According to HSE12s, Y2Mo2O7 [Fd-3m] has a highest spin magnetic moment among all atomic sites of 1.333 μB.
At the HSE06 level, Sb substituting for Si (6-fold site) in BaSi4O9 [P-6c2] (1 in 8) (remark: doubtful: it includes the strain energy of another functional's geometry) shows a ΔE_sub of 5.82 eV.
At the PBEsol level, a (10-10)-oriented surface of ZrIrAs [P-62m, no. 189] (5.7 Å film) shows an average nearest-neighbor distance of 2.555 angstrom, a vertical distance between the film's topmost and bottommost nuclei of 4.223 angstrom and a smallest interatomic separation of 2.472 angstrom.
According to PBEsol, V_Rh⁰ in Mg₂ZrRh [C2/m, no. 12] (32-atom cell, from the pure elements) has a defect formation enthalpy ΔHf of 2.35 eV.
At the PET-MAD-S 1.6 (machine-learned potential) level, LiPbTeF [P4/nmm, no. 129] shows an atomic volume of 22.1 Å³ per atom.
At the HSE12 level, a sheet of Ti2PdS6 [P-1] (2 layers) shows a calculated band-gap energy of 1.40 eV.
At the PET-MAD-S 1.6 (machine-learned potential) level, V_Zn⁰ (site 2 of 3) in Ba₂Au₃Zn₄Ge [P-4m2, no. 115] (30-atom cell, from the pure elements) shows a defect formation enthalpy ΔHf of 0.74 eV.
At the r2SCAN+SOC level, V_Al⁰ (site 1 of 3) in NbRu₅NiAl₅ [I-4m2, no. 119] (24-atom cell, from the pure elements) (remark: doubtful: it includes the strain energy of another functional's geometry) shows a defect formation enthalpy ΔHf of 5.02 eV.
At the r2SCAN level, the (100) surface of SrHN [Cmcm] (12.9 Å film) shows a calculated smallest direct gap of 1.192 eV.
At the PET-OMat-S (machine-learned potential) level, the (100) surface of LiInS2 [Pna21] (13.8 Å film) shows an E_surf of 0.47 J/m^2.
At the rigid-ion Morse (force field) level, Sr₂Zr₃O₈ [C2/m, no. 12] shows a Hill-averaged shear modulus GH of 39.69 GPa, a VRH Young's modulus of 105.1 GPa, a νH of 0.324, an isotropic aggregate VP of 5.733 km s⁻¹, a vt (polycrystal) of 2.926 km s⁻¹ and a Debye temperature (elastic) of 388.2 K.
According to vdW-DF2, Sr₂Au₃AgGa₄ [C222, no. 21] has a N(E) within ~0.4 eV of EF of 0.548 states/eV per atom.